Simulation summary

Q: What does HSE06+D3(BJ) give for C₂CuN₂Se₂ (space group C2/m) (remark: doubtful: it includes the strain energy of another functional's geometry)?
A: The enthalpy of formation is 0.5 eV atom⁻¹.

Task: estimate the MACE-MPA-0 (machine-learned potential) result for Ta3NbRu2 (space group C2/m).
Answer: enthalpy of formation -0.3 eV atom⁻¹